Computed values

wurtzite GaN [P63mc], Cu on Ga's site, charge -1, spin 1/2, about Cs symmetry, nucleus: Ga with 4 N at 1.90 to 1.96 Å, 3.17 Å from the atom with the most spin, mean of 2 alike by PBEsol on HSE06 geometries (remark: not a gapped ground state in this method; the isotropic part lacks core polarization) => A_iso(⁶⁹Ga) -8.17 MHz, dipolar hyperfine coupling T(⁶⁹Ga) (A∥ = A_iso + 2T) 0.51 MHz